Computed values

rhombohedral RuNb4 (R-3m, no. 166) by r2SCAN, from the Fermi surface => ⟨ωp⟩ 5.84 eV
C14 MoBe2 (P63/mmc) by r2SCAN+rVV10, from the Fermi surface => ⟨ωp⟩ 3.76 eV
Zr2AsS (R3m) by r2SCAN, from the Fermi surface => ⟨ωp⟩ 3.57 eV
orthorhombic Cu2GeTe3 (Imm2, no. 44) by r2SCAN, from the Fermi surface => ⟨ωp⟩ 1.46 eV
tetragonal Zr2Ge (I4/mcm, no. 140) by r2SCAN, from the Fermi surface => ⟨ωp⟩ 3.67 eV
tetragonal Pt3BaSi (P4mm, no. 99) by r2SCAN, from the Fermi surface => ⟨ωp⟩ 3.42 eV
monoclinic Ti4La3LiO12 (Cm, no. 8) by r2SCAN+rVV10, from the Fermi surface => ⟨ωp⟩ 1.98 eV
A15 IrTi3 by r2SCAN, from the Fermi surface => ⟨ωp⟩ 3.23 eV